DFT results

Formula & Space group & Functional & Net moment per magnetic atom with spins free to turn [μB] \\
\hline
LiMo2O4 & Imma & r2SCAN+U & 0.00 \\
delafossite silver iron oxide & R-3m & r2SCAN+U & 0.00 \\